Simulation summary

orthorhombic CaMgAgAuCd (C2221, No. 20)
functional: PBEsol+D3(BJ)
electronic DOS in a window of about ±0.2 eV centered on the Fermi energy: 0.484 states/eV per atom

orthorhombic TaZr2Mn (Immm, No. 71)
functional: PBEsol
electronic DOS in a window of about ±0.2 eV centered on the Fermi energy: 0.993 states/eV per atom
average vF: 3.574 10⁵ m/s
Hill shear modulus: 51.36 GPa
Hill Young's modulus EH: 138.0 GPa
isotropic Poisson ratio (VRH): 0.343
longitudinal sound velocity vl (polycrystalline): 4.656 km/s

rhombohedral GeBi2Se4 (R-3m, No. 166), pressurized to 0.5 GPa
functional: LDA
atomic volume: 25.2 A^3/atom

chalcopyrite CuAlS2 (I-42d, No. 122), ε_biax = -1.5% in the (110) plane
functional: HSE06
strain component in the direction normal to (110): 1.214 %

tetragonal LiY2Ag (P4/mmm, No. 123)
functional: PET-MAD-S 1.6 (machine-learned potential)
compression modulus: 43 GPa

TaRh2Zn (P4/mmm)
functional: vdW-DF2
C13: 130.3 GPa
C33: 159.4 GPa
C44: 59.59 GPa
isotropic Poisson ratio (VRH): 0.377
longitudinal sound velocity vl (polycrystalline): 4.077 km/s
aggregate shear-wave velocity VS: 1.810 km/s

tetragonal CsRbSr2P2 (P4mm, No. 99)
functional: LC-ωPBE
atomic volume: 37.4 A^3/atom

MgGaAlSeSTe2 (P1)
functional: r2SCAN
softest optical mode frequency at q = 0 (negative if unstable): 68.77 1/cm
ε∞ (isotropic average): 6.024
n_avg (long-wavelength limit, mean over directions): 2.454